1. rearranged form of amorphous Si3N4 with NH2 and NH, one impact of a neutral 50 eV Ar atom, incident along the normal, on a line that passes 1.12 Å from N 4.2 Å below the top and 0.41 Å from Si 5.2 Å below the top, slab at 0 K, depths below the host's highest atom, negative above it: r2SCAN molecular dynamics (remark: one trajectory, not a mean; a learned potential made the glass) gain in potential energy (at 0.8 fs) -0.01 eV, gain in potential energy (at 5 fs) 0.06 eV, gain in potential energy (at 9.2 fs) 0.28 eV, gain in potential energy (at 13.4 fs) 0.61 eV, gain in potential energy (at 17.6 fs) 0.99 eV, gain in potential energy (at 21.9 fs) 2.30 eV